DFT results

formula	case	method	remark	result
amorphous SiO2 of low density	reaction Si-O + H2 → Si-H + H-O of one molecule with one Si-O bond, at one 1.62 Å bond picked for a low transition state, with the attacked Si bonded to 4 O, and the leaving O to 2 Si at an angle of 129° to the bond, in the product	r2SCAN+rVV10	the glass is a bond-switching model	interatomic distance from the attacked Si center to the leaving-group O 2.21 Å; Si···H separation of the attacked centre and the guest molecule's attacking atom 1.46 Å; interatomic distance between the reacting molecule's attacking H and the migrating H 2.42 Å; leaving O–transferred H separation 0.97 Å
La2Si2O7 in the amorphous state	reaction Si-O + NH3 → Si-NH2 + H-O of one molecule with one Si-O bond, single Si–O bond (1.63 Å) selected for a low-lying transition state, with the Si under attack coordinated by 4 O and the leaving O coordinated by 1 Si + 2 La, angles to the bond 100° and 130°, product state	r2SCAN+rVV10	a learned potential made the glass; other bonds change too	interatomic distance from the attacked Si center to the leaving-group O 3.29 Å; Si–N distance (attacked atom to the molecule's N) 1.74 Å; distance between the N of the molecule and the transferred H 3.18 Å; leaving O–transferred H separation 0.98 Å
non-crystalline SiOCN with 11 atom % H (represented by Si40O40N18C10H14)	reaction Si-O + H2S → Si-SH + H-O of one molecule with one Si-O bond, in the product structure for one 1.63 Å bond of the attacked SiO4 unit, selected for low transition-state energy, the leaving O bridging 2 Si at an angle of 156°	r2SCAN+rVV10	the glass is a bond-switching model	interatomic distance from the attacked Si center to the leaving-group O 2.66 Å; Si–S distance (attacked atom to the molecule's S) 2.12 Å; distance between the S of the molecule and the transferred H 3.63 Å; leaving O–transferred H separation 0.97 Å